compound  case  theory  remark  shift on doping of the lowest level into which the valence band edge splits (minority spin) [eV]  spectral weight of the lowest level into which the valence band edge splits (minority spin) [%]  shift on doping of the second-lowest level into which the valence band edge splits (minority spin) [eV]  spectral weight of the second-lowest level into which the valence band edge splits (minority spin) [%]  shift on doping of the third-lowest level into which the valence band edge splits (minority spin) [eV]  spectral weight of the third-lowest level into which the valence band edge splits (minority spin) [%]
C-doped cubic BN (F-43m) with 3.12% of the B sites substituted (2.7×10²¹ cm⁻³)  periodic dopant array, charge state q = 0, cell fixed to the undoped r2SCAN lattice, local symmetry 3m, no SOC  TASK on r2SCAN geometries  not checked against measurements  -0.969  9  -0.063  65  0.479  24